{"compound": "wurtzite GaN", "system": "O incorporated on the N sublattice", "method": "HSE06", "remark": "further charges may be stable", "transition level below conduction band (+1/0) [eV]": 0.03, "measured": "GaN (P63mc): defect level below the conduction band = 0.03 eV (for O, donor, N site)"}